Simulation summary

Calculations on Ir4Ge3 (Cmcm) with r²SCAN yield a magnetic moment of 0.00 Bohr magnetons per atom. With r2SCAN+rVV10, we obtain for monoclinic ScGa2CrSe6 (Cm, monoclinic) an enthalpy of formation of -1.04 eV atom⁻¹. Calculations on MnNb4Te4 (P4/m) with r²SCAN yield an enthalpy of formation of -0.50 eV atom⁻¹. With r²SCAN, we obtain for cubic V2Co3RhGa2 (111) (Pn-3m, cubic) a surface energy of 2.53 J/m^2. With r²SCAN, we obtain for FeCuC (P3m1) a volume per atom of 10.8 Å3/atom. Calculations on trigonal Mg3TiO4 (P-3m1, trigonal) with r2SCAN+U yield a shear modulus G of 122 GPa and a tensile modulus of 294 GPa. With r²SCAN, we obtain for La4O5 (R-3m) a magnetic moment of 0.01 Bohr magnetons per atom. Calculations on BaNiAlSi2 (P-3m1) with r²SCAN yield a density of 4.59 g cm⁻³, an energy relative to competing phases of 27 meV atom⁻¹, a cohesive energy of 4.45 eV atom⁻¹ and a DOS(E_F) of 0.29 per eV per atom.